DFT-r2SCAN predicts that V4WCr3 [Pmmm] has a mean Bader basin volume (V) of 11.1 Å³, a mean Bader basin volume (W) of 19.4 Å³ and a mean Bader basin volume (Cr) of 13.8 Å³.

DFT-r2SCAN gives Ca2Ir4Ge3Sb [P-4m2] a mean Bader basin volume (Ca) of 13.3 Å³, a mean Bader basin volume (Ir) of 23.8 Å³, a mean Bader basin volume (Ge) of 15.6 Å³ and a mean Bader basin volume (Sb) of 19.2 Å³.

DFT-r2SCAN predicts that ZrNiIn2 [Cmcm] has a mean Bader basin volume (Zr) of 16.8 Å³, a mean Bader basin volume (Ni) of 16.3 Å³ and a mean Bader basin volume (In) of 21.0 Å³.

DFT-r2SCAN predicts that MgCoRuP2 [I-4m2] has a mean Bader basin volume (Mg) of 5.9 Å³, a mean Bader basin volume (Co) of 12.3 Å³, a mean Bader basin volume (Ru) of 17.3 Å³ and a mean Bader basin volume (P) of 16.6 Å³.

DFT-r2SCAN gives Sc(SeO3)Br [Pnma] a mean Bader basin volume (Sc) of 8.9 Å³, a mean Bader basin volume (Se) of 15.1 Å³, a mean Bader basin volume (Br) of 34.8 Å³ and a mean Bader basin volume (O) of 14.5 Å³.

DFT-r2SCAN gives Ti2Co2Pd [P4/mbm] a mean Bader basin volume (Ti) of 9.7 Å³, a mean Bader basin volume (Co) of 14.7 Å³ and a mean Bader basin volume (Pd) of 19.1 Å³.

r²SCAN+rVV10 gives Pt3Rh2Se10 [P-3m1] a mean Bader basin volume (Pt) of 17.8 Å³, a mean Bader basin volume (Rh) of 15.6 Å³ and a mean Bader basin volume (Se) of 21.9 Å³.

DFT-r2SCAN predicts that Fr2SeF6 [P-3m1] has a mean Bader basin volume (Fr) of 38.0 Å³, a mean Bader basin volume (Se) of 9.6 Å³ and a mean Bader basin volume (F) of 16.1 Å³.

DFT-r2SCAN predicts that Sc2Ni3Ge5 [Cmc21] has a mean Bader basin volume (Sc) of 10.9 Å³, a mean Bader basin volume (Ni) of 13.9 Å³ and a mean Bader basin volume (Ge) of 17.5 Å³.

DFT-r2SCAN gives BaBiGaO4 [P21/m] a mean Bader basin volume (Ba) of 25.6 Å³, a mean Bader basin volume (Bi) of 24.1 Å³, a mean Bader basin volume (Ga) of 8.8 Å³ and a mean Bader basin volume (O) of 16.8 Å³.

r²SCAN+rVV10 predicts that Cs2NbI5Br [I4mm] has a mean Bader basin volume (Cs) of 39.1 Å³, a mean Bader basin volume (Nb) of 14.8 Å³, a mean Bader basin volume (I) of 47.5 Å³ and a mean Bader basin volume (Br) of 39.3 Å³.

DFT-r2SCAN predicts that Pd3AuO6 [Cmmm] has a mean Bader basin volume (Pd) of 13.0 Å³, a mean Bader basin volume (Au) of 15.6 Å³ and a mean Bader basin volume (O) of 10.3 Å³.

DFT-r2SCAN gives MnPd14Ga [P4/mmm] a mean Bader basin volume (Mn) of 10.6 Å³, a mean Bader basin volume (Pd) of 15.4 Å³ and a mean Bader basin volume (Ga) of 11.7 Å³.

DFT-r2SCAN gives AgZr2TeO8 [C2/m] a mean Bader basin volume (Ag) of 14.7 Å³, a mean Bader basin volume (Zr) of 10.4 Å³, a mean Bader basin volume (Te) of 8.3 Å³ and a mean Bader basin volume (O) of 13.3 Å³.

DFT-r2SCAN predicts that NiPdPt2 [R-3m] has a mean Bader basin volume (Ni) of 10.3 Å³, a mean Bader basin volume (Pd) of 14.5 Å³ and a mean Bader basin volume (Pt) of 16.2 Å³.

DFT-r2SCAN predicts that Y5PtCu2 [I4/mcm] has a mean Bader basin volume (Y) of 19.1 Å³, a mean Bader basin volume (Pt) of 41.8 Å³ and a mean Bader basin volume (Cu) of 27.4 Å³.

DFT-r2SCAN predicts that La2NiIr4Si3 [P-4m2] has a mean Bader basin volume (La) of 19.2 Å³, a mean Bader basin volume (Ni) of 12.1 Å³, a mean Bader basin volume (Ir) of 22.3 Å³ and a mean Bader basin volume (Si) of 11.5 Å³.

r²SCAN+U predicts that Ag(VO)2(PO4)2 [P21/c] has a mean Bader basin volume (Ag) of 19.1 Å³, a mean Bader basin volume (V) of 7.0 Å³, a mean Bader basin volume (P) of 2.8 Å³ and a mean Bader basin volume (O) of 14.1 Å³.

DFT-r2SCAN gives RbNpN2 [C2/m] a mean Bader basin volume (Rb) of 24.4 Å³, a mean Bader basin volume (Np) of 17.7 Å³ and a mean Bader basin volume (N) of 16.2 Å³.

r²SCAN+rVV10 predicts that C6H15ClN2O [P21] has a mean Bader basin volume (C) of 7.8 Å³, a mean Bader basin volume (H) of 5.6 Å³, a mean Bader basin volume (O) of 16.5 Å³, a mean Bader basin volume (N) of 14.4 Å³ and a mean Bader basin volume (Cl) of 32.6 Å³.

DFT-r2SCAN gives La2ZrZn [P4mm] a mean Bader basin volume (La) of 30.3 Å³, a mean Bader basin volume (Zr) of 23.8 Å³ and a mean Bader basin volume (Zn) of 24.3 Å³.

DFT-r2SCAN predicts that NbRh3Sn2 [Imma] has a mean Bader basin volume (Nb) of 14.0 Å³, a mean Bader basin volume (Rh) of 17.6 Å³ and a mean Bader basin volume (Sn) of 15.9 Å³.

r²SCAN+rVV10 predicts that V2O3(SeO3)2 [P21/c] has a mean Bader basin volume (V) of 6.8 Å³, a mean Bader basin volume (Se) of 14.0 Å³ and a mean Bader basin volume (O) of 14.1 Å³.

DFT-r2SCAN predicts that YZnAsS [R-3m] has a mean Bader basin volume (Y) of 15.1 Å³, a mean Bader basin volume (Zn) of 15.2 Å³, a mean Bader basin volume (As) of 29.7 Å³ and a mean Bader basin volume (S) of 28.0 Å³.